First-principles data

AlN with dual cation substitution by Ca (8.33%) and Ti (8.33%) in the layered-hexagonal (h-BN-type) phase, layers held planar, pinned to the wurtzite polymorph's (0001) surface mesh, biaxial in-plane strain of +2%, cation disorder from a single Al40Ca4Ti4N48 SQS by r2SCAN+rVV10 → cell volume normalised by the number of cation sites 19.93 Å³, c/a ratio 1.349, average in-plane stress (positive = tensile, negative = compressive) -17.3 GPa
amorphous indium gallium zinc oxide with an atomic ratio of In:Ga:Zn = 10:1:1, O atom (bonded to 3 In and 1 Zn; 2.74 Å from the defect) at an O vacancy holding two H (charge 0; as two H on metals; the missing O was bonded to 3 In and 1 Ga; nearest metals Ga at 1.8 Å, In at 2.3 Å, In at 2.4 Å, In at 2.5 Å and In at 3.6 Å) by r2SCAN (remark: not checked against measurements; a learned potential made the glass; includes a lasting rearrangement of the glass; with the core hole its sign may differ) → ΔEB(O 1s, initial state) with respect to the pristine-film O average 0.47 eV, defect-induced initial-state shift in the O 1s binding energy of the same atom 0.00 eV
P42/nmc tetragonal ZrO2 containing 3.12% gallium and 3.12% vanadium on the metal sites, fully relaxed, single Zr30GaVO64 SQS by r2SCAN (remark: not checked against measurements) → shortest cell edge in the pseudocubic setting 5.084 angstrom, second-longest pseudocubic lattice parameter 5.087 angstrom, longest pseudocubic axis 5.227 angstrom
the gas-phase oxidative addition Ru(cymene) + PH3 → RuH(cymene)(PH2), cymene: p-cymene by ωB97M-V//ωB97X-D3(BJ) (ωB97X-V for some structures) (remark: this method missed its lab check on transition metals' reaction enthalpies) → reaction enthalpy ΔHr (298 K) -211.6 kJ/mol, Gibbs free energy of reaction at 100 °C and 1 bar -147.2 kJ/mol, Gibbs free energy of reaction at 200 °C and 1 bar -129.6 kJ/mol, Gibbs free energy of reaction at 300 °C and 1 bar -112.0 kJ/mol, Gibbs free energy of reaction at 400 °C and 1 bar -94.6 kJ/mol